Calculated properties

HfTiCSe (P-6m2)
functional: r2SCAN
quadrupole coupling size (Ti): 3.64 MHz
highest NQR line (Ti): 0.779 MHz
field gradient Vzz (C): 0.31 ×10²¹ V/m²
field gradient's asymmetry (C): 0.00

orthorhombic Ga2ZnNiLa (#44)
functional: r2SCAN
quadrupole coupling size (Ni): 2.71 MHz
highest NQR line (Ni): 1.53 MHz
field gradient Vzz (Zn): 2.85 ×10²¹ V/m²
field gradient's asymmetry (Zn): 0.33
quadrupole coupling size (Zn): 8.42 MHz
highest NQR line (Zn): 2.47 MHz

monoclinic Th2InRb3Te6 (#12)
functional: r2SCAN+rVV10
quadrupole coupling size (Th): 737 MHz
highest NQR line (Th): 198 MHz

Bi2Co2O7 (Fd-3m)
functional: r2SCAN+U
quadrupole coupling size (Co): 10.6 MHz
highest NQR line (Co): 2.28 MHz

trigonal PtZnAsO6 (#163)
functional: r2SCAN
quadrupole coupling size (As): 24.8 MHz
highest NQR line (As): 12.4 MHz
field gradient Vzz (O): -12.0 ×10²¹ V/m²
field gradient's asymmetry (O): 0.40
quadrupole coupling size (O): 7.40 MHz
highest NQR line (O): 2.16 MHz

triclinic MnMgB2O5 (#2)
functional: r2SCAN+U
quadrupole coupling size (Mn): 19.7 MHz
highest NQR line (Mn): 5.87 MHz

tetragonal MoAl2O6 (#136)
functional: r2SCAN
quadrupole coupling size (Mo): 2.12 MHz
highest NQR line (Mo): 0.569 MHz

orthorhombic SnMnCs2S4 (#70)
functional: r2SCAN+rVV10
quadrupole coupling size (Mn): 10.2 MHz
highest NQR line (Mn): 3.07 MHz
field gradient Vzz (Sn): -2.72 ×10²¹ V/m²
field gradient's asymmetry (Sn): 0.59
field gradient Vzz (S): 12.5 ×10²¹ V/m²
field gradient's asymmetry (S): 0.40

tetragonal Zn4Au2Sc (#136)
functional: r2SCAN
quadrupole coupling size (Zn): 12.7 MHz
highest NQR line (Zn): 3.71 MHz

rhombohedral Al2InRbBr8 (#148)
functional: r2SCAN+rVV10
quadrupole coupling size (In): 2.45 MHz
highest NQR line (In): 0.409 MHz
field gradient Vzz (Al): -0.30 ×10²¹ V/m²
field gradient's asymmetry (Al): 0.00
quadrupole coupling size (Al): 1.06 MHz
highest NQR line (Al): 0.318 MHz

monoclinic TiLaTe3 (#12)
functional: r2SCAN+rVV10
quadrupole coupling size (Ti): 21.0 MHz
highest NQR line (Ti): 4.50 MHz

trigonal UCaKBr6 (#163)
functional: r2SCAN+U
quadrupole coupling size (Ca): 0.087 MHz
highest NQR line (Ca): 0.019 MHz
field gradient Vzz (Br): -7.82 ×10²¹ V/m²
field gradient's asymmetry (Br): 0.34
quadrupole coupling size (Br): 58.3 MHz
highest NQR line (Br): 29.7 MHz

monoclinic CrSb2 (#15)
functional: r2SCAN
quadrupole coupling size (Sb): 374 MHz
highest NQR line (Sb): 101 MHz

rhombohedral RhInBa3O6 (#167)
functional: r2SCAN
quadrupole coupling size (In): 175 MHz
highest NQR line (In): 29.1 MHz
field gradient Vzz (Rh): 2.98 ×10²¹ V/m²
field gradient's asymmetry (Rh): 0.00
field gradient Vzz (O): -6.49 ×10²¹ V/m²
field gradient's asymmetry (O): 0.89

tetragonal Ni7GeSb2P2 (#139)
functional: r2SCAN
quadrupole coupling size (Sb): 60.9 MHz
highest NQR line (Sb): 18.3 MHz
field gradient Vzz (P): -3.21 ×10²¹ V/m²
field gradient's asymmetry (P): 0.00

hexagonal In3IrMg3 (#194)
functional: r2SCAN
quadrupole coupling size (In): 122 MHz
highest NQR line (In): 20.0 MHz